Simulation summary

| formula | space group | functional | result |
|---|---|---|---|
| RbMnAs(0 0 1) surface | #129 | r²SCAN+rVV10 | surface energy 0.17 J/m² |
| Ti<sub>7</sub>CuAl<sub>4</sub>(1 0 0) surface | #6 | DFT (r2SCAN) | surface energy 2.01 J/m² |
| CuZnGeO4 | P21/c | hybrid DFT (HSE06) | computed least direct gap 3.86 eV; density 5.64 g/cm³; energy above competing phases 56 meV/atom |
| Hf<sub>6</sub>Pd<sub>7</sub>Al<sub>16</sub> | #225 | DFT (r2SCAN) | shear modulus 89 GPa; Young's modulus 222 GPa |
| Co<sub>17</sub>Ni<sub>12</sub> | #217 | DFT (r2SCAN) | density 9.02 g/cm³; energy above competing phases 100 meV/atom; cohesive energy 4.59 eV/atom; states at Fermi level 0.85 per eV per atom |
| Sc2TlB3 | P-6m2 | DFT (r2SCAN) | volume 13.6 Å³ per atom |
| Na<sub>2</sub>Ti<sub>4</sub>O<sub>9</sub> | #165 | r²SCAN+rVV10 | volume 11.3 Å³ per atom |
| La<sub>2</sub>NiAg<sub>2</sub> | #139 | DFT (r2SCAN) | bulk modulus 66 GPa |
| NaRh<sub>5</sub>P<sub>3</sub> | #129 | DFT (r2SCAN) | computed band gap 0.00 eV |
| CsTi<sub>11</sub>Bi<sub>3</sub> | #164 | r²SCAN+rVV10 | formation energy -0.17 eV per atom |
| Cs<sub>2</sub>PbC<sub>14</sub>Bi<sub>6</sub> | #147 | r²SCAN+rVV10 | density 6.37 g/cm³; energy above competing phases 101 meV/atom; cohesive energy 5.56 eV/atom; states at Fermi level 0.11 per eV per atom |
| Ca<sub>2</sub>Sc<sub>2</sub>O<sub>5</sub> | #166 | r²SCAN+rVV10 | formation energy -3.51 eV per atom |
| Li<sub>4</sub>CaLaSbTe<sub>2</sub>Se | #156 | r²SCAN+rVV10 | volume 25.8 Å³ per atom |
| CaCo<sub>2</sub>O<sub>4</sub> | #10 | r²SCAN+rVV10 | net magnetic moment 0.00 μB per atom |
| YNb<sub>3</sub>O<sub>6</sub> | #182 | DFT (r2SCAN) | density 6.03 g/cm³; energy above competing phases -26 meV/atom; cohesive energy 7.02 eV/atom |
| FeBeSi | #107 | DFT (r2SCAN) | net magnetic moment 0.00 μB per atom |